DFT-PBEsol gives the (001) surface of GeSiO4 [P-42_1m] (5.6 Å film) a calculated VBM–CBM gap of 2.92 eV.

DFT-HSE06 gives HgMg2S2Se [Cm] a calculated VBM–CBM gap of 1.60 eV.